Relaxed structures from a DFT study of these cases:
- bis(ethylcyclopentadienyl)ruthenium adsorbed on amorphous Si3N4 with 4.3 F and 4.3 NH per nm²
- the reaction N-H* + Ru(EtCp)2 → N-Ru(EtCp)* + EtCpH (Ru(EtCp)2 = bis(ethylcyclopentadienyl)ruthenium) on amorphous Si3N4 with 4.3 F and 4.3 NH per nm²
- the reaction Ru(EtCp)2 → Ru(EtCp)* + EtCp* (opening one of the surface's Si-N bonds; Ru(EtCp)2 = bis(ethylcyclopentadienyl)ruthenium) on amorphous Si3N4 with 4.3 F and 4.3 NH per nm²

They can include metastable forms and reference structures, such as a clean host or a free molecule. Learned potentials proposed many of the starting structures, and made any amorphous part.

A slab (C14F5H36N41RuSi31), relaxed in r2SCAN+rVV10 with the first 39 atoms held:
128
Lattice="10.7284 0 0 0.5929 10.8538 0 0 0 30" pbc="T T F"
H 2.188 4.547 6
H 5.754 2.33 6.18
H 10.494 4.26 6.169
H 3.997 7.335 6.398
H 6.981 8.052 6.418
H 3.483 2.948 6.589
H 6.258 10.457 6.727
H 5.228 4.858 6.786
Si 1.007 4.578 6.898
H 1.956 8.568 7.009
H 10.335 1.802 7.178
N 3.734 6.919 7.282
Si 5.192 1.868 7.478
N 3.711 2.662 7.536
N 8.811 6.255 7.483
H 2.967 10.382 7.474
N 5.474 0.144 7.553
H 8.732 0.884 7.606
H 11.187 8.916 7.608
N 0.959 6.191 7.706
Si 7.428 7.49 7.714
N 8.138 0.096 7.828
Si 4.791 5.75 7.882
Si 2.231 7.385 7.867
N 10.335 8.554 8.019
N 1.193 3.546 8.276
Si 10.277 6.88 8.401
N 3.258 10.443 8.433
Si 10.619 2.415 8.501
N 6.178 6.616 8.522
Si 6.696 0.455 8.708
N 6.376 2.136 8.84
Si 2.89 3.427 8.774
Si 9.291 9.658 8.783
Si 8.696 4.95 8.914
N 7.897 8.588 8.904
N 9.094 3.269 8.985
N 3.942 4.813 9.137
N 2.371 7.853 9.543
Si 2.215 0.793 9.619
N 0.495 1.092 9.605
Si 3.477 9.265 9.63
Si 7.498 3.041 9.801
N 9.795 5.964 9.787
N 7.262 4.741 9.864
N 3.053 2.266 10.001
N 4.982 8.671 10.025
Si 6.645 8.919 10.029
Si 6.419 6.2 10.2
N 7.141 10.531 10.34
N 9.721 10.32 10.415
Si 3.908 5.141 10.82
N 3.339 10.546 10.815
N 7.089 7.573 11.029
Si 10.552 0.159 11.067
Si 1.925 7.13 11.122
N 5.007 6.326 11.222
N 2.285 5.403 11.286
N 7.807 2.476 11.396
Si 9.999 5.77 11.454
Si 3.654 2.499 11.612
N 4.64 3.847 11.62
Si 4.674 7.969 11.635
Si 8.406 10.293 11.561
N 11.059 7.103 11.744
N 10.499 4.137 11.814
N 4.767 1.305 12.142
N 3.013 8.041 12.126
Si 9.433 2.774 12.214
N 0.843 9.679 12.224
Si 4.373 10.763 12.224
N 10.51 1.411 12.274
Si 1.422 4.299 12.333
Si 6.477 1.785 12.443
H 4.976 4.125 12.536
N 8.654 5.977 12.501
Si 7.809 7.433 12.532
N 2.228 2.794 12.571
N 8.777 8.86 12.578
N 5.25 9.317 12.592
Si 10.485 8.422 12.704
N 7.377 0.432 12.866
Si 2.297 9.358 13.124
Si 1.306 1.479 13.209
N 2.396 0.13 13.281
H 8.693 5.417 13.344
H 5.741 9.25 13.474
F 6.299 2.806 13.655
F 8.974 3.073 13.712
F 6.71 7.271 13.686
H 7.463 0.004 13.796
F 1.344 4.988 13.773
N 10.433 8.084 14.349
F 0.836 1.847 14.679
H 2.879 6.517 14.81
H 3.724 9.019 14.798
H 11.14 7.611 14.9
C 2.646 8.777 14.893
Ru 8.884 9.077 14.998
C 2.556 7.375 15.381
H 5.981 9.508 15.601
H 7.02 0.814 15.722
H 8.681 5.998 15.733
H 6.304 6.892 16.041
C 6.984 9.536 16.005
C 2.108 9.588 16.021
H 2.036 10.665 16.01
H 1.895 4.6 16.084
C 7.836 10.669 16.072
C 2.056 7.372 16.643
C 7.661 8.415 16.598
H 7.656 4.948 16.73
C 8.131 5.928 16.675
C 9.052 10.271 16.727
C 7.096 7.044 16.776
H 9.313 0.054 16.907
H 3.441 4.944 16.861
C 2.363 4.88 17.027
C 1.772 8.752 17.026
C 8.935 8.892 17.082
H 8.862 5.989 17.483
C 1.819 6.204 17.544
H 9.683 8.301 17.59
H 2.18 4.079 17.744
H 0.739 6.113 17.723
H 6.611 7.004 17.761
H 1.369 9.045 17.988
H 2.251 6.433 18.525

A slab (C14F5H36N41RuSi31), relaxed in r2SCAN+rVV10 with the first 39 atoms held:
128
Lattice="10.7284 0 0 0.5929 10.8538 0 0 0 30" pbc="T T F"
H 2.188 4.547 6
H 5.754 2.33 6.18
H 10.494 4.261 6.169
H 3.997 7.335 6.398
H 6.981 8.052 6.417
H 3.483 2.948 6.589
H 6.258 10.457 6.727
H 5.228 4.859 6.786
Si 1.007 4.577 6.898
H 1.956 8.568 7.009
H 10.335 1.802 7.178
N 3.734 6.919 7.282
Si 5.192 1.868 7.478
N 3.711 2.662 7.536
N 8.811 6.255 7.483
H 2.967 10.382 7.474
N 5.474 0.144 7.553
H 8.732 0.884 7.606
H 11.187 8.916 7.608
N 0.959 6.191 7.706
Si 7.428 7.49 7.714
N 8.138 0.096 7.828
Si 4.791 5.75 7.882
Si 2.231 7.385 7.867
N 10.335 8.554 8.019
N 1.193 3.546 8.275
Si 10.277 6.88 8.401
N 3.258 10.443 8.433
Si 10.619 2.415 8.501
N 6.178 6.616 8.522
Si 6.697 0.455 8.707
N 6.376 2.136 8.839
Si 2.889 3.427 8.774
Si 9.291 9.658 8.783
Si 8.696 4.95 8.914
N 7.897 8.588 8.904
N 9.094 3.269 8.985
N 3.942 4.813 9.137
N 2.371 7.853 9.543
Si 2.271 0.802 9.618
N 0.548 1.142 9.561
Si 3.481 9.263 9.638
Si 7.495 3.032 9.815
N 9.788 5.965 9.791
N 7.27 4.739 9.886
N 3.087 2.273 10.007
N 4.981 8.644 10.032
Si 6.64 8.917 10.037
Si 6.419 6.197 10.213
N 7.108 10.532 10.344
N 9.651 10.521 10.305
Si 3.926 5.089 10.832
N 3.426 10.566 10.81
Si 10.532 0.257 10.89
Si 1.957 7.067 11.108
N 7.053 7.579 11.075
N 5.005 6.293 11.236
N 2.297 5.336 11.29
N 7.784 2.44 11.415
Si 10.011 5.751 11.456
Si 8.436 10.33 11.507
Si 3.655 2.46 11.641
Si 4.688 7.943 11.636
N 0.968 9.678 11.61
N 4.647 3.804 11.661
N 11.098 7.051 11.738
N 10.482 4.1 11.797
N 3.026 7.994 12.146
N 4.744 1.265 12.219
Si 9.418 2.74 12.225
N 10.479 1.356 12.257
Si 1.408 4.238 12.333
N 8.969 8.862 12.35
Si 4.372 10.706 12.268
Si 10.644 8.567 12.427
Si 6.464 1.735 12.481
N 8.704 6.027 12.539
Si 7.932 7.525 12.503
N 2.201 2.714 12.575
H 4.937 4.104 12.59
N 5.264 9.269 12.626
N 7.379 0.372 12.881
Si 2.13 9.363 12.858
Si 1.267 1.398 13.215
N 2.926 10.843 13.316
H 8.661 5.427 13.352
H 5.478 9.104 13.602
F 6.331 2.736 13.702
F 8.983 3.053 13.725
F 1.285 4.936 13.764
H 7.993 10.75 13.77
F 7.086 7.637 13.852
N 0.857 8.788 13.871
H 3.507 6.187 14.106
H 6.148 5.596 14.219
H 0.958 8.108 14.611
F 0.796 1.772 14.678
C 3.99 5.544 14.827
C 5.386 5.233 14.888
C 3.347 4.849 15.897
H 3.013 9.241 15.914
C 5.593 4.352 15.991
H 5.682 8.96 16.013
H 2.289 4.854 16.11
H 6.538 3.921 16.286
H 4.559 1.375 16.57
H 2.84 1.776 16.576
C 4.333 4.11 16.621
H 1.609 7.25 16.603
Ru 4.816 6.249 16.718
H 0.736 8.79 16.813
C 5.419 8.336 16.856
C 2.889 8.956 16.965
C 3.742 1.752 17.191
C 1.584 8.194 17.154
H 7.382 7.427 17.442
C 4.105 8.207 17.41
H 2.836 9.903 17.517
C 6.322 7.534 17.616
C 4.073 3.147 17.732
H 3.584 1.043 18.006
H 1.415 7.951 18.204
H 3.245 3.511 18.347
H 4.951 3.095 18.381
C 4.21 7.314 18.526
C 5.57 6.901 18.653
H 3.398 7.003 19.165
H 5.961 6.228 19.401
